Computed values

## initially bare Cu(111), then modified (added O: 4.6 per nm²), recoil ejection of O from the surface, kick along the outward normal to the O atom, which has 3 O-Cu bonds to the surface and is outermost, 0.66 nm² cell at 0 K
r²SCAN results
mean length of its O-Cu bonds to the surface before the kick: 1.86 angstrom
Bader partial charge on the recoil oxygen atom before it is kicked: -0.94 e
average Bader charge on the bonded Cu neighbours prior to recoil: 0.26 e